formula	space group	functional	T_c obtained from the isotropic Eliashberg equations with spin–orbit coupling (SOC) [K]
Th2CN	R-3m	isotropic Eliashberg theory in PBEsol, with spin-orbit coupling	17.2
Nb6InSb	Pm-3	isotropic Eliashberg theory in PBEsol, with spin-orbit coupling	13.9
PdPb2Bi2	P4/nmm	isotropic Eliashberg theory in PBEsol, with spin-orbit coupling	5.5
Ac3ThBi4	Pm-3m	isotropic Eliashberg theory in PBEsol, with spin-orbit coupling	0.0